Task: estimate the r²SCAN result for ScHfZn<sub>3</sub> (No. 63).
Answer: Bader partial charge averaged over Sc sites 1.53 e, Bader partial charge averaged over Hf sites 0.98 e and Bader partial charge averaged over Zn sites -0.84 e